{"formula": "InGaZnO4 (amorphous, low density, 5.53 g/cm³)", "case": "Ga atom (bonded to 4 O at 1.81 to 1.88 Å) (the higher in coupling of 2 such), defect-free quenched configuration #8", "xc": "r2SCAN with semicore states", "remark": "such values missed their lab check; a learned potential made the glass", "⁷¹Ga quadrupole coupling C_Q (eQV_zz/h) [MHz]": 20.9}
{"formula": "non-crystalline Ga2O3", "case": "Ga atom (with a share of the trapped electrons; neighbours O at 1.91, 1.93 and 2.10 Å; nearest metal Ga at 2.48 Å; 3.69 Å from the defect) at interstitial H (charge -1; as a hydroxyl; nearest metals Ga at 2.4 Å, Ga at 2.7 Å, Ga at 3.6 Å, Ga at 3.7 Å and Ga at 3.7 Å)", "xc": "HSE06 on r2SCAN geometries", "remark": "such values missed their lab check; a learned potential made the glass; metals trap two of the electrons, and in HSE06 such forms are almost never as stable as charge +1", "⁷¹Ga quadrupole coupling C_Q (eQV_zz/h) [MHz]": -37.0, "quadrupolar asymmetry": 0.44}